First-principles data

compound	space group	system	functional	remark	migration energy E_m within the (001) plane excluding ZPE [eV]	energy barrier to diffusion parallel to the (001) plane with zero-point vibrational energy from r2SCAN [eV]
tetragonal Nb4N3	No. 139	O interstitial migration, in its equilibrium configuration O kicks out a host N atom and occupies its site	RPBE on rescaled r²SCAN geometries	not checked against measurements; the lowest interstitial has a host atom off its site, which may take a high barrier to reach; in the undisturbed crystal it would dissolve less, bind to vacancies more strongly and perhaps move faster; a lower path may have been missed; reaching this path from the most stable site may cost more	3.15	3.13
trigonal Ni2Al3	No. 164	B interstitial migration, in its equilibrium configuration B kicks out a host Ni atom and occupies its site	PBEsol on rescaled r²SCAN geometries	not checked against measurements; the lowest interstitial has a host atom off its site, which may take a high barrier to reach; in the undisturbed crystal it would dissolve less, bind to vacancies more strongly and perhaps move faster; reaching this path from the most stable site may cost more	0.78	0.79
hexagonal tantalum disilicide	No. 180	N interstitial migration	r²SCAN+rVV10 on rescaled r²SCAN geometries	not checked against measurements; a lower path may have been missed	0.95	0.92
NbAl3	I4/mmm	S migration by the interstitial mechanism	r²SCAN+rVV10 on rescaled r²SCAN geometries	not checked against measurements; reaching this path from the most stable site may cost more	1.03	1.00